DFT results

BaAg₂Sn₃ [P6/mmm] was studied in r2SCAN, where its heat of formation equals -0.29 eV/atom.
In experiments on PbBi6Te10 (R-3m), the formation enthalpy is -333 kJ/mol, or -0.203 eV/atom (298 K). PbBi₆Te₁₀ [R-3m] was studied in r2SCAN+rVV10, where its heat of formation equals -0.30 eV/atom.
Within r2SCAN, BaSc(AsO₄)₂ [C2/m] is found to have a heat of formation of -2.17 eV/atom.
La5CoSn2 [Pbam] was studied in r2SCAN, where its heat of formation equals -0.59 eV/atom.